According to SG4, MgCd5Y8Ag2 (I4/mmm, no. 139) (remark: doubtful: it includes the strain energy of another functional's geometry) has an energy of mixing from Mg3Y4Ag and Cd3Y4Ag in the P4/mmm structure of -1.277 meV/atom. At the SG4 level, Mg5CdY8Ag2 (I4/mmm, no. 139) (remark: doubtful: it includes the strain energy of another functional's geometry) shows an energy of mixing from Mg3Y4Ag and Cd3Y4Ag in the P4/mmm structure of 1.662 meV/atom.